Computed values

Crystal & Space group & Theory & Result \\
\hline
orthorhombic Rb2Au3Tl & Pmma & PBE & density 8.57 g/cm³; energy relative to the most stable decomposition products -24 meV per atom; E_coh 2.40 eV/atom; Fermi-level density of states 0.11 per eV per atom \\
orthorhombic CaTeO4 (calcium tellurate) & Pbcn & r2SCAN & density 4.63 g/cm³; energy relative to the most stable decomposition products -49 meV per atom; E_coh 4.58 eV/atom \\
rhombohedral CaEuO2 & R-3m & r²SCAN+rVV10 & density 6.28 g/cm³; energy relative to the most stable decomposition products 38 meV per atom; E_coh 5.74 eV/atom; Fermi-level density of states 0.33 per eV per atom \\
hexagonal RbPaS3 & P63/mmc & r²SCAN+rVV10 & density 4.45 g/cm³; energy relative to the most stable decomposition products 44 meV per atom; E_coh 5.15 eV/atom \\
trigonal NaCd2Bi2 & P-3m1 & r2SCAN & density 7.14 g/cm³; energy relative to the most stable decomposition products 44 meV per atom; E_coh 1.72 eV/atom; Fermi-level density of states 0.45 per eV per atom \\
trigonal Li2Mg3CuAs3 & P3m1 & r2SCAN & density 3.66 g/cm³; energy relative to the most stable decomposition products 31 meV per atom; E_coh 3.02 eV/atom \\
tetragonal CsGaSe2 & I-42d & PBE & density 4.43 g/cm³; E_coh 3.08 eV/atom \\
monoclinic Li2CrN2 & P21/c & r2SCAN & density 3.04 g/cm³; E_coh 3.95 eV/atom \\